DFT results

Task: estimate the HSE03 result for wurtzite MgTe (P63mc).
Answer: calculated electronic band gap 3.11 eV
Experimentally, MgTe (P63mc) has a band gap of 3.49 eV (β, wurtzite, direct).

Q: What does PBEsol+DMFT give for NbCo6Ag5 (Cmmm)?
A: The long-time d-shell moment in the paramagnet (maximum over sites) is 1.027 μB, the largest equal-time local magnetic moment of any d shell is 1.763 μB and the mass enhancement m*/m is 3.155.

Q: What does vdW-DF-C09 give for Ti2VPtN (P4/mmm)?
A: The DOS within ~0.2 eV of EF is 0.702 states/eV per atom.

Task: estimate the PET-OMAD-S (machine-learned potential) result for tetragonal BiLa (No. 123).
Answer: mean atomic volume 31.5 A^3/atom

Q: What does r2SCANh give for Pb3STeSe (C2/m) (-2.4% biaxial strain in the (100) plane)?
A: The mean atomic volume is 29.4 A^3/atom.

Task: estimate the MACE-MPA-0 (machine-learned potential) result for ZrCrSb (Pnma).
Answer: formation enthalpy -0.25 eV/atom

Task: estimate the PBEsol result for monoclinic Bi2Cu4AuNi5 (No. 8).
Answer: DOS within ~0.4 eV of EF 0.621 states/eV per atom

Q: What does r2SCAN give for orthorhombic ordered Zn0.75Mg0.25S (No. 65)?
A: The 50th-percentile optical transition energy is 5.771 eV.